DFT results

compound  system  functional  remark  result
gas-phase dissociative ionization e⁻ + Hhfac → CF3C(OH)CC(O)CF3⁺ (rearranged) + H + 2 e⁻  parent molecule: hexafluoroacetylacetone (enol)  r2SCAN-D4//ωB97X-D3(BJ)  -  thermochemical reaction threshold ΔE(0 K) 14.31 eV
amorphous HfO₂ with 6.7 OH per 100 Å² of surface  reaction OH* + Hthd → thd* + H2O (Hthd = 2,2,6,6-tetramethyl-3,5-heptanedione (enol)), surface cell area 2.39 nm², p = 10 Pa  transition-state theory on rev-vdW-DF2//r2SCAN+rVV10  this method missed its lab check on sticking probabilities; no saddle was found; one patch of a glass that a learned potential made; other bonds change too; with estimated vibrations  log₁₀ of the net reaction rate per surface site (s⁻¹) at 150 °C, side reactions ignored 3.8; log₁₀ of the net reaction rate per surface site (s⁻¹) at 250 °C, side reactions ignored 3.7; log₁₀ of the net reaction rate per surface site (s⁻¹) at 350 °C, side reactions ignored 3.3; log₁₀ of the net reaction rate per surface site (s⁻¹) at 450 °C, side reactions ignored 3.0